Simulation summary

When an ordered monolayer of the phosphonic acid C12H27O3P (R-PO(OH)2 → RPO3* + H2, R = dodecyl) on bare Cu(111) (4.55 molecules per nm², 1 per cell) is calculated with rev-vdW-DF2 (remark: this kind of calculation missed its lab check), the monolayer thickness d between the uppermost atoms of the uncoated substrate and of the molecules, neglecting H is 15.0 Å.